WMoO6 in P21, -3% biaxial strain in the (001) plane; r²SCAN; computed Eg^dir 1.869 eV
ZnBi2GeO6 in R3, rhombohedral; GGA-PBE; computed Eg^dir 3.143 eV
Ti2Si3C5 in R3m, rhombohedral, +1.5% biaxial strain parallel to (0001); GGA-PBE; computed Eg^dir 1.414 eV
K3TaNb2O9 in Cmmm, orthorhombic; DFT-LDA; computed Eg^dir 1.857 eV